compound	space group	theory	remark	relative permittivity ε_r (electronic contribution, averaged over directions)	zero-frequency electronic refractive index (directional average)
AlAgSeS	P3m1	GGA-PBEsol	doubtful	9.044	3.007
Mg2SiSe4	Fd-3m	r²SCAN	doubtful	7.109	2.666